DFT results

BaYIn2 (space group P4/mmm), Ca substituting for Ba, 1 in 8 by DFT (PBEsol) -> substitution energy 0.19 eV
Nb2Zn3Ga (space group No. 166), Sc_{Nb} center, on 1 of 8 sublattice sites by HSE06 hybrid DFT -> substitution energy 0.06 eV